DFT results

a 4-layer stack of WSi2N4 in AbBcBbA CaAbAaC AbBcBbA BcCaCcB stacking, sites lettered from the bottom, anions in capitals by r²SCAN+rVV10 (remark: not checked against measurements) -> mean electrostatic potential at layer 2's atoms minus layer 1's (from the bottom) -124.0 mV, electron transfer upward from layer 1 to layer 2 2.67 ×10¹² cm⁻², mean electrostatic potential at layer 3's atoms minus layer 2's (from the bottom) 130.7 mV, electron transfer upward from layer 2 to layer 3 -2.71 ×10¹² cm⁻², mean electrostatic potential at layer 4's atoms minus layer 3's (from the bottom) 127.5 mV, electron transfer upward from layer 3 to layer 4 -2.67 ×10¹² cm⁻²